DFT results

## In2S3 (space group R-3c), Cu substituting for In, 1 in 12
r²SCAN results
lattice constant a: 6.556 Å
lattice constant c: 17.61 Å
mean distance from the doped site to its 6 nearest neighbours: 2.474 Å
change in volume per atom: -2.040 %

## zinc-blende mercuric selenide (space group F-43m, No. 216), Al_{Hg} defect, site fraction 1/16
r²SCAN results
lattice constant a: 6.172 Å
mean distance from the doped site to its 4 nearest neighbours: 2.435 Å
change in volume per atom: -0.575 %

## L12 trinickel silicide, Nb_{Si} defect, site fraction 1/8
PBEsol results
lattice constant a: 3.483 Å
mean distance from the doped site to its 12 nearest neighbours: 2.507 Å
change in volume per atom: 1.930 %

## Hf5Si4 (space group P63/mcm, No. 193), As_{Si} defect (8-fold site), As doping level: 4.17%
r²SCAN results
lattice constant a: 8.115 Å
lattice constant c: 5.568 Å
mean distance from the doped site to its 8 nearest neighbours: 2.690 Å
change in volume per atom: 0.313 %